Simulation summary

At the PBEsol on HSE06 geometries level, the B–H complex (B_Si–H_i) in hafnon (HfO4Si) (charge -1, spin 1/2, about C1 symmetry, nucleus: H with 1 O at 0.97 Å, part of the defect, 2.1 Å from the atom with the most spin) (remark: this charge is never the stable one) shows an A_iso(¹H) of 0.00 MHz, a T(¹H) (A∥ = A_iso + 2T) of 2.20 MHz and a spin-up minus spin-down electron count in the atom's Voronoi cell of 0.004 electrons.